DFT results

Compound, Symmetry, System, Functional, Result
Fe₂PdNi, I4/mmm, "(100) slab, 3.6 Å slab", r²SCAN, work function Φ 4.34 eV
In2Ga5P7, Cm, "Zn substituting for Ga (site 1 of 5), 1 in 10", r2SCAN+D3(BJ), calculated largest energy gap near the Fermi level 1.709 eV; calculated gap between the highest occupied and lowest unoccupied levels 0.000 eV